Simulation summary

Formula & Case & Functional & Remark & Thermodynamically stable charge state with E_F at the valence band maximum of amorphous InGaZn4O7 [e] & Thermodynamically stable charge state for E_F at the a-InGaZn4O7 CBM [e] \\
\hline
missing O atom near the interface of amorphous Al2O3 with amorphous InGaZn4O7 & at a depth of 5.0 Å in amorphous InGaZn4O7 from interface 1, with 1 Ga and 3 Zn nearest neighbors & HISS & one site in one model; shallow levels aren't counted; includes a wider rearrangement of the stack; a lower structure may be missing & 2 & 0.00 \\